First-principles data

With PBEsol on HSE06 geometries, we obtain for the Ge_Si-B_C associate in 4H-SiC (P63mc) (4H polytype, charge +1, spin 1, on the hexagonal site of Si and the quasi-cubic site of C, about C1 symmetry, nucleus: Ge with 3 C at 1.94 to 1.96 Å and 1 B at 2.04 Å, part of the defect, 2.04 Å from the atom with the most spin) (remark: the ground state is unsure) a ∫(ρ↑ − ρ↓) dV over the atom's Voronoi cell of 0.067 electrons.

Calculations on the La_Hf-In_Hf associate in monoclinic HfO2 (charge -1, spin 1/2, about C1 symmetry, nucleus: Hf with 7 O at 2.03 to 2.31 Å, 2.16 Å from the atom with the most spin) with PBEsol on HSE06 geometries (remark: this charge is never the stable one) yield a ∫(ρ↑ − ρ↓) dV over the atom's Voronoi cell of 0.003 electrons.